{"compound": "amorphous SiO2 of ordinary density, built by bond switching", "system": "one Ar atom, at one cell's bottleneck, in a ring of 7 Si and 7 O atoms, centred 2.33 Å from the nearest atom of the undisturbed glass, closest contact Ar to O 2.58 Å", "method": "transition-state theory on r2SCAN+rVV10", "remark": "this method missed its lab check on average over such films; the glass is a bond-switching model; uncertain by an order of magnitude or more; this model of silica is too open, and so too permeable", "log10 of that cell's dilute-gas permeability in mol/(m s Pa) at 25 °C": -29.1, "log10 of that cell's dilute-gas permeability in mol/(m s Pa) at 200 °C": -23.6, "log10 of that cell's dilute-gas permeability in mol/(m s Pa) at 400 °C": -20.8, "log10 of that cell's dilute-gas permeability in mol/(m s Pa) at 900 °C": -17.9}
{"compound": "diamond cubic Si", "space_group": "Fd-3m", "system": "Re on Si's site, charge 0, spin 1/2, about D2d symmetry, nucleus: Si with 4 Si at 2.35 to 2.36 Å, 4.51 Å from the atom with the most spin, mean of 8 alike", "method": "PBEsol on HSE06 geometries", "remark": "another electronic state than HSE06's; not a gapped ground state in this method; the isotropic part lacks core polarization", "isotropic HFCC of ²⁹Si [MHz]": 0.11, "anisotropic ²⁹Si hyperfine constant b (A∥ = a + 2b) [MHz]": 0.08}
{"compound": "gas-phase reaction TiCl3I → TiCl2I + Cl", "method": "ωB97M(2)//PBE0-D3(BJ)", "reaction enthalpy for bond cleavage at 298 K [kJ mol⁻¹]": 382.8}
{"compound": "H abstraction from adsorbed SiH3OC(CF3)(CHC(CF3)(O)), giving SiH2OC(CF3)(CHC(CF3)(O))* + H*, on Ir(211)", "method": "rev-vdW-DF2", "remark": "not checked against measurements; a pose with a barely broken bond is lower", "ΔE_rxn (species adsorbed separately) [eV]": -1.78}
{"compound": "amorphous 10:1:1 indium-gallium-zinc oxide", "system": "O atom (bonded to 4 In; 2.95 Å from the defect) at an O vacancy holding one H (charge +1; as H on metal; the missing O was bonded to 2 In, 1 Ga and 1 Zn; nearest metals In at 2.1 Å, Zn at 2.2 Å, In at 2.2 Å, Ga at 2.4 Å and In at 3.6 Å)", "method": "r2SCAN", "remark": "such values missed their lab check; a learned potential made the glass", "¹⁷O C_Q [MHz]": 1.96, "ηQ": 0.22}
{"compound": "Nb", "space_group": "Im-3m", "system": "isolated [100] wire in vacuum, 0.79 nm in diameter,, 9 atoms per repeat", "method": "PBEsol on rescaled r2SCAN geometries", "remark": "functionals differ widely on its moments", "density of states at the Fermi level [states/(eV atom)]": 2.47}
{"compound": "gas-phase dissociative ionization e⁻ + Nb(NtBu)(NEt2)3 → Nb(NtBu)(NEt2)2⁺ (rearranged) + NEt2 + 2 e⁻", "method": "PBE0-D3(BJ)//ωB97X-D3(BJ)", "remark": "not checked against measurements", "thermodynamic energy threshold E_thr at 0 K [eV]": 8.91}
{"compound": "Si28B6P4O75 model of BPSG with three B and two P for every 14 Si", "system": "reaction B-O + HF → B-F + H-O of one molecule with one B-O bond, at one 1.36 Å bond picked as typical, with the attacked B bonded to 3 O, and the leaving O to 1 B and 1 Si at an angle of 127° to the bond", "method": "r2SCAN+rVV10", "remark": "barely checked against measurements; the glass is a bond-switching model; probably about 0.2 eV too low, to judge by coupled cluster on molecules; the attacked bond doesn't fully break", "relative TS energy ΔETS (w.r.t. the gas-phase reactant and guest-free glass) [eV]": 0.87, "activation energy relative to the molecule's lowest-energy state next to the bond [eV]": 1.57}
{"compound": "amorphous InGaZnO4 of low density (5.53 g/cm³)", "system": "O atom (bonded to 2 In and 1 Ga at 1.83 to 2.16 Å), defect-free, quenched sample 3", "method": "r2SCAN", "remark": "such values missed their lab check; a learned potential made the glass", "¹⁷O C_Q [MHz]": 5.69, "ηQ": 0.14}
{"compound": "elementary step CCCH2O* + * → CH2CC* + O* on Cu(111)", "method": "RPBE//rev-vdW-DF2", "barrier height from the adsorbed reactant to the transition state [eV]": 0.79}
{"compound": "an isolated pair of neutral Br and Ir atoms", "system": "lowest electronic state found, head-on collision, by centre-of-mass energy", "method": "scalar-relativistic CCSD(T)", "remark": "not checked against measurements", "turning-point distance for a collision energy of 300 eV [Å]": 0.932, "turning-point distance for a collision energy of 1000 eV [Å]": 0.689, "turning-point distance for a collision energy of 3000 eV [Å]": 0.508}
{"compound": "elementary step C2H5* + * → C2H4* + H* on Mo(321)", "method": "harmonic transition-state theory on r2SCAN+rVV10//rev-vdW-DF2", "remark": "the same calculation in rev-vdW-DF2 missed its lab check on barriers", "log10 k_fwd (s⁻¹) at 200 °C": 11.9, "log10 k_fwd (s⁻¹) at 300 °C": 12.1, "log10 k_fwd (s⁻¹) at 400 °C": 12.3, "base-10 logarithm of the per-site reverse rate constant in s⁻¹ at 300 °C and unit coverages": 7.2}
{"compound": "NH2- and NH-covered beta-phase Si3N4(0001) (6.0 and 6.0 per nm², respectively)", "system": "B atom (bonded to 3 C, and to N of the surface) of intact adsorbed BMe3, coverage 0.67 per nm²", "method": "PBEsol ΔSCF on r2SCAN+rVV10 geometries", "remark": "its lab check passed, but had no case like this", "B 1s XPS binding energy referred to the vacuum level of the surface before adsorption and calibrated to a single measured peak [eV]": 192.45}
{"compound": "reaction Ru(C2H5)Cp(CO)2* → Ru(cyclo[CCHCHCHCH])(C2H5)(CO)2* + H* on Ru(0001) precovered with 5.0 O per nm²", "system": "1.59 nm² cell", "method": "rev-vdW-DF2", "transition-state C–H bond length for the bond being broken [Å]": 1.51, "imaginary frequency of the transition state (magnitude, rigid slab) [1/cm]": 885, "net adsorbate charge at the transition state from Bader analysis [e]": -0.83, "E_ZPE(TS) − E_ZPE(IS) [eV]": -0.16}
{"compound": "Al(NH3)⁺ → Al⁺ + NH3 (gas phase)", "method": "ωB97M-V//ωB97X-D3(BJ)", "remark": "not checked against measurements", "D(0 K) [eV]": 1.40}
{"compound": "the reaction CH2OH* → CHOH* + H* on Si/Ti-terminated Ti5Si3(0001)", "method": "rev-vdW-DF2", "remark": "the program warned about an electronic state; the barrier may be too low, as DFT didn't follow the whole path", "transition-state C–H bond length for the bond being broken [Å]": 1.99, "imaginary frequency of the transition state (magnitude, rigid slab) [1/cm]": 373, "net adsorbate charge at the transition state from Bader analysis [e]": -1.20, "E_ZPE(TS) − E_ZPE(IS) [eV]": -0.18}
{"compound": "an adlayer of atomic C on Si-terminated Mo5Si3(110)", "system": "1.01 nm² cell", "method": "rev-vdW-DF2", "remark": "not checked against measurements; the surface itself rearranges", "integral formation energy per adsorbate at 8.0 nm⁻², CH4(g)/H2(g) references [eV]": 2.28, "integral formation energy per adsorbate at 9.9 nm⁻², CH4(g)/H2(g) references [eV]": 2.29, "integral formation energy per adsorbate at 11.9 nm⁻², CH4(g)/H2(g) references [eV]": 2.38, "integral formation energy per adsorbate at 12.9 nm⁻², CH4(g)/H2(g) references [eV]": 2.44}
{"compound": "gaseous W(CO)(N2)", "system": "name: carbonyl(dinitrogen)tungsten", "method": "r2SCAN-D4//ωB97X-D3(BJ)", "remark": "not checked against measurements; a ground state's spin is unsure", "first vertical ionization energy [eV]": 7.11, "adiabatic ionization energy (AIE) [eV]": 7.07, "adiabatic electron affinity [eV]": 1.66}
{"compound": "the gas-phase dissociative ionization e⁻ + HfOI → HfO + I⁺ + 2 e⁻", "method": "B2GP-PLYP-D3(BJ)//ωB97X-D3(BJ)", "remark": "not checked against measurements; includes a large, rough spin-orbit shift", "thermodynamic energy threshold E_thr at 0 K [eV]": 13.18}
{"compound": "LuPd2Si2", "space_group": "I4/mmm", "method": "LAK", "remark": "not checked against measurements", "Sharvin conductance per unit area through the (001) plane [×10¹⁵ S/m²]": 0.835, "Sharvin conductance per unit area through the (100) plane [×10¹⁵ S/m²]": 0.583, "Sharvin conductance per unit area through the (110) plane [×10¹⁵ S/m²]": 0.556, "Sharvin conductance per unit area through the (101) plane [×10¹⁵ S/m²]": 0.636, "Sharvin conductance per unit area through the (111) plane [×10¹⁵ S/m²]": 0.579, "direction-averaged specific Sharvin conductance [×10¹⁵ S/m²]": 0.679}
{"compound": "reaction Si3H8* → SiH3SiHSiH3* + H* on MnP-type RhSi(011)", "method": "non-spin-polarized r2SCAN+rVV10//rev-vdW-DF2", "remark": "the same calculation in rev-vdW-DF2 missed its lab check; these minima needn't be the lowest", "Ea,fwd (from the adjacent pre-TS minimum) [eV]": 0.238, "transition-state energy relative to the local minimum just after it on the reaction path [eV]": 1.061}
{"compound": "substitutional Cl on the O site in amorphous Ga-Zn-O (Ga:Zn = 1:5)", "system": "at an O site originally bonded to Ga at 1.84 Å, Zn at 1.96 Å, Zn at 2.06 Å, Zn at 2.15 Å, Fermi level at the conduction band minimum, against ½Cl2 and ½O2", "method": "HSE06 (relaxed in HSE06)", "remark": "a learned potential made the glass; not checked against measurements; one site in one model; the ion has left its site, so it's more like an interstitial near a neutral vacancy", "formation energy in charge state -1 [eV]": 1.91}
{"compound": "hydrolytic cleavage of the silicon–oxygen bond of the SiO2 model compound Si(OH)2F-OSiH3 facilitated by aqueous H3PO4", "system": "3 further explicit waters, etchant at 1 mol/L, associative path", "method": "ωB97M-V/C-PCM//B3LYP-D4", "remark": "this method missed its lab check", "largest free energy barrier at 25 °C measured from the reactants or any preceding minimum [kJ mol⁻¹]": 62.4, "log10 of the Eyring rate constant per bond (s⁻¹) at 25 °C and 1 M etchant": 1.9}
{"compound": "Pca2₁ ZrO2", "system": "(111) film at -3% biaxial strain, uniform polarization reversal through the tetragonal structure", "method": "LDA", "remark": "the same calculation in r2SCAN+rVV10 missed its lab check; the tetragonal structure is distorted; real films switch at far lower fields", "intrinsic coercive field from the maximum slope of the switching path, forward [MV/cm]": 11.5, "intrinsic Ec from the steepest slope of the path (backward) [MV/cm]": 11.5}
{"compound": "amorphous Ta2O5 with 4.7 OH per nm²", "system": "tricarbonyl(trimethylenemethane)ruthenium adsorbed on a full inhibitor layer of trimethoxy(propyl)silane (bound by Si(nPr)(OMe)3 + H* → SiC5H13O2* + CH4O; 1.6 per nm²), less one molecule per cell,, 1.27 nm² cell", "method": "ωB97M-V//r2SCAN+rVV10", "remark": "not checked against measurements; one patch of a glass that a learned potential made; the slab has a lower form", "molecular adsorption energy, E(surface + molecule) − E(surface) − E(molecule) [eV]": -0.76}
{"compound": "surface step (CH3)3CNH2* + O* → CH3C(CH2)(CH3)NH2* + OH* on the (110) face of tungsten", "method": "harmonic transition-state theory on RPBE//rev-vdW-DF2", "200 °C forward rate constant per site at unit coverages, log10(k/s⁻¹)": -4.7, "300 °C forward rate constant per site at unit coverages, log10(k/s⁻¹)": -1.8, "400 °C forward rate constant per site at unit coverages, log10(k/s⁻¹)": 0.3, "base-10 logarithm of the per-site reverse rate constant in s⁻¹ at 300 °C and unit coverages": 6.9}
{"compound": "amorphous Ga-Zn-O with Ga:Zn = 5:1", "system": "Ga atom (neighbours O at 1.81, 1.84 and 1.86 Å; nearest metal Ga at 2.84 Å; 1.73 Å from the defect) with the most spin in its sphere at an O vacancy (charge +1; the missing O was bonded to 3 Ga; nearest metals Ga at 1.7 Å, Ga at 1.7 Å, Ga at 1.9 Å, Ga at 3.2 Å and Zn at 3.3 Å)", "method": "HSE06 on r2SCAN geometries", "remark": "not checked against measurements; a learned potential made the glass; this method's Ga and In couplings were 30 to 70% too small in two measured radicals; the isotropic part lacks core polarization; this form is never the stable one in HSE06", "⁶⁹Ga Fermi-contact hyperfine constant [MHz]": 1736, "⁶⁹Ga principal HFCC (smallest in magnitude) [MHz]": 1670, "intermediate-magnitude ⁶⁹Ga A-tensor principal component [MHz]": 1671, "principal ⁶⁹Ga hyperfine coupling constant of largest magnitude [MHz]": 1868}
{"compound": "gaseous CF2CFCF2", "system": "name: pentafluoroallyl radical", "method": "B2GP-PLYP-D3(BJ)//ωB97X-D3(BJ)", "adiabatic ionization energy (AIE) [eV]": 7.73, "adiabatic electron affinity [eV]": 1.42}
{"compound": "gas-phase dissociative ionization e⁻ + GaH2(OiPr) → GaH2 + OiPr⁺ (rearranged) + 2 e⁻", "method": "r2SCAN-D4//ωB97X-D3(BJ)", "remark": "not checked against measurements", "thermodynamic energy threshold E_thr at 0 K [eV]": 9.57}
{"compound": "the gas-phase dissociative ionization e⁻ + c-C5HF7 → C5HF6 (SMILES F[C]1C(F)=CC(F)(F)C1(F)F) + F⁺ + 2 e⁻", "system": "parent molecule: 1,3,3,4,4,5,5-heptafluorocyclopentene", "method": "PBE0-D3(BJ)//ωB97X-D3(BJ)", "thermodynamic energy threshold E_thr at 0 K [eV]": 21.69}
{"compound": "a rearranged form of bare β-Ga2O3(010), after adsorbing 20.4 H per nm²", "system": "1.37 nm² cell", "method": "r2SCAN+rVV10", "remark": "a rebuilt layer, which a real surface needn't reach; from a provisional projection", "baseline mean ICOHP per surviving O–Ga back bond, prior to modification, surface O that goes on to bond 1 added H [eV]": -4.95, "avg. ICOHP (O–Ga back bonds, intact), after modification, surface O bound to 1 added H [eV]": -4.75}
{"compound": "aqueous cleavage of the Si-O bond of Si(OH)2-O in the ring Si(OH)2O(SiH2O)4 (a cluster model of SiO2) by F⁻", "system": "3 further explicit waters, etchant at 1 mol/L, associative path", "method": "ωB97M-V/SMD//B3LYP-D4", "remark": "this method missed its lab check; the change with temperature is unreliable", "largest free energy barrier at 80 °C measured from the reactants or any preceding minimum [kJ mol⁻¹]": 66.7, "log10 of the Eyring rate constant per bond (s⁻¹) at 80 °C and 1 M etchant": 3.0}